Simulation summary

A neutral boron vacancy (VB) in perovskite-type ErRh3B (B-rich) was studied in r2SCAN, where its E_f equals 1.62 eV.
Within r2SCAN, a neutral tantalum vacancy (VTa) in Li1 O3 Ta1 (P-1) (Ta-rich) is found to have an E_f of 14.74 eV.
Within r2SCAN, a neutral oxygen vacancy (VO) in Lu2 O7 Ru2 (Fd-3m) (site 48f at 0.41 0.12 0.12, O-rich) is found to have an E_f of 3.88 eV.
A neutral sulfur vacancy (VS) in Pd3 S1 (Cmcm) (S-rich) was studied in r2SCAN, where its E_f equals 3.12 eV.
A neutral palladium vacancy (VPd) in Dy2 Pb1 Pd2 (P4/mbm) (Pd-rich) was studied in r2SCAN, where its E_f equals 1.62 eV.
Within r2SCAN, a neutral calcium vacancy (VCa) in Al2 Ca1 Pd4 Y1 (P-6m2) (Ca-rich) is found to have an E_f of 3.28 eV.
Within r2SCAN, a neutral Cu vacancy in L10 CuAu (P4/mmm) (Cu-rich) is found to have an E_f of 0.49 eV.
Within r2SCAN+rVV10, a neutral aluminum vacancy (VAl) in Al1 In3 Sb4 (I-42m) (Al-rich) is found to have an E_f of 2.54 eV.
A neutral Si vacancy in LaRh3Si2 (Imma) (Si-rich) was studied in r2SCAN, where its E_f equals 3.25 eV.
A neutral lanthanum vacancy (VLa) in hexagonal La2O2S (P-3m1) (La-rich) was studied in r2SCAN, where its E_f equals 11.50 eV.
Within r2SCAN, a neutral fluorine vacancy (VF) in apatite-type Sr5(PO4)3F (F-rich) is found to have an E_f of 6.75 eV.
A neutral yttrium vacancy (VY) in C1 N2 O2 Y2 (P-3m1) (Y-rich) was studied in r2SCAN, where its E_f equals 13.61 eV.